{"compound": "rhombohedral In3ScFe2S8", "space_group": "R-3m", "method": "PW91", "density of states within about 0.4 eV of the Fermi level [states/eV per atom]": 0.379, "spin polarisation near the Fermi level [%]": -97.56, "largest spin moment on one atom [μB]": 3.168}
{"compound": "Mg4Cu4S5Se3", "space_group": "R3m", "method": "PBE", "density of states within about 0.4 eV of the Fermi level [states/eV per atom]": 0.547}
{"compound": "AlMo3C2 MAX phase", "system": "ε_biax = +2.4% in the (0001) plane", "method": "PBEsol", "density of states within about 0.4 eV of the Fermi level [states/eV per atom]": 0.718, "energy relative to the unstrained cell [meV/atom]": 16.59, "mean in-plane stress, positive in tension [GPa]": 8.488}
{"compound": "La5Pb3Br", "space_group": "P63/mcm", "system": "on the lattice of La5Pb3Cl", "method": "r2SCAN", "density of states within about 0.4 eV of the Fermi level [states/eV per atom]": 0.747}
{"compound": "monoclinic TiCrCN", "space_group": "Cm", "system": "+3.6% shear, axes [001] and [010]", "method": "r2SCAN", "density of states within about 0.4 eV of the Fermi level [states/eV per atom]": 0.157, "largest spin moment on one atom [μB]": 2.294}
{"compound": "monoclinic VGaTe4", "space_group": "P2/m", "system": "uniaxial strain ∥ [001]: -1.5%", "method": "r2SCAN", "density of states within about 0.4 eV of the Fermi level [states/eV per atom]": 0.465, "largest spin moment on one atom [μB]": 1.665}
{"compound": "hexagonal Hf3CN2", "space_group": "P6_322", "method": "PBEsol", "density of states within about 0.4 eV of the Fermi level [states/eV per atom]": 0.274}
{"compound": "tetragonal MoO2 (molybdenum dioxide)", "space_group": "P4_2nm", "system": "cell parameters taken from MnO2", "method": "PBE", "density of states within about 0.4 eV of the Fermi level [states/eV per atom]": 0.595}
{"compound": "trigonal PtCdSe2", "space_group": "P-3m1", "method": "PBE", "density of states within about 0.4 eV of the Fermi level [states/eV per atom]": 0.195}
{"compound": "monoclinic NiFeO2", "space_group": "C2/m", "system": "ε_biax = -1% in the (100) plane", "method": "revPBE", "remark": "doubtful", "density of states within about 0.4 eV of the Fermi level [states/eV per atom]": 0.760}
{"compound": "trigonal W5ZrN6", "space_group": "P-31m", "method": "WC", "density of states within about 0.4 eV of the Fermi level [states/eV per atom]": 0.433}
{"compound": "orthorhombic MnNbB4", "space_group": "Pmmm", "system": "uniaxially strained by +3% along [010], zero transverse strain", "method": "PBEsol", "density of states within about 0.4 eV of the Fermi level [states/eV per atom]": 0.418, "largest spin moment on one atom [μB]": 2.157, "energy relative to the unstrained cell [meV/atom]": 9.645, "uniaxial stress, positive in tension [GPa]": 11.47}
{"compound": "orthorhombic Mo2WNbGe8", "space_group": "Pmmm", "system": "uniaxial strain ∥ [100]: -1%", "method": "LDA", "density of states within about 0.4 eV of the Fermi level [states/eV per atom]": 0.297}
{"compound": "cubic Co5CuO8", "space_group": "F-43m", "method": "PBEsol", "remark": "doubtful", "density of states within about 0.4 eV of the Fermi level [states/eV per atom]": 0.472, "spin polarisation near the Fermi level [%]": -36.11}
{"compound": "tetragonal ordered Zr0.5Ti0.5Cu", "space_group": "P4mm", "method": "PBE", "density of states within about 0.4 eV of the Fermi level [states/eV per atom]": 1.020, "spin polarisation near the Fermi level [%]": -1.42, "largest spin moment on one atom [μB]": 1.097}
{"compound": "monoclinic Co4B3", "space_group": "C2/c", "system": "ε_biax = -1.5% in the (100) plane", "method": "PBE", "density of states within about 0.4 eV of the Fermi level [states/eV per atom]": 0.946, "spin polarisation near the Fermi level [%]": -23.89, "largest spin moment on one atom [μB]": 0.307, "energy relative to the unstrained cell [meV/atom]": 5.115, "mean in-plane stress, positive in tension [GPa]": -6.575}
{"compound": "tetragonal CrN (chromium nitride)", "space_group": "I4/mmm", "system": "ε_biax = -3% in the (001) plane", "method": "LDA", "density of states within about 0.4 eV of the Fermi level [states/eV per atom]": 0.770, "largest spin moment on one atom [μB]": 2.110, "experiment": "unstrained CrN (phase not stated): ordered moment 2.36 μB (for Cr, 4.2 K, low-temperature distorted phase, neutron diffraction)"}
{"compound": "SnMoS4", "space_group": "Imma", "method": "SCAN", "density of states within about 0.4 eV of the Fermi level [states/eV per atom]": 0.478}
{"compound": "orthorhombic ordered TiMoGe1.5Si2.5", "space_group": "Amm2", "method": "AM05", "density of states within about 0.4 eV of the Fermi level [states/eV per atom]": 0.449}
{"compound": "orthorhombic Mo2WTaGe4Si4", "space_group": "Imm2", "method": "PBEsol", "density of states within about 0.4 eV of the Fermi level [states/eV per atom]": 0.298}
{"compound": "cubic In5AgSe8", "space_group": "F-43m", "method": "r2SCAN", "density of states within about 0.4 eV of the Fermi level [states/eV per atom]": 0.266}
{"compound": "orthorhombic GeMoS4", "space_group": "Imma", "method": "PBEsol", "density of states within about 0.4 eV of the Fermi level [states/eV per atom]": 0.446}
{"compound": "tetragonal V2ScYSi4S4", "space_group": "I4mm", "system": "ε_biax = +0.8% in the (001) plane", "method": "r2SCAN", "density of states within about 0.4 eV of the Fermi level [states/eV per atom]": 0.422, "energy relative to the unstrained cell [meV/atom]": 1.526, "mean in-plane stress, positive in tension [GPa]": 1.915}
{"compound": "trigonal ordered Ta0.5Nb0.5N", "space_group": "P-3m1", "system": "cell parameters taken from TaMoN2", "method": "PBE", "density of states within about 0.4 eV of the Fermi level [states/eV per atom]": 0.283}